First-principles data

Task: estimate the WC result for orthorhombic Ni$_{5}$PtMn$_{2}$ [Pmmm] (+1% uniaxial deformation along [100]).
Answer: theoretical band gap 0.00 eV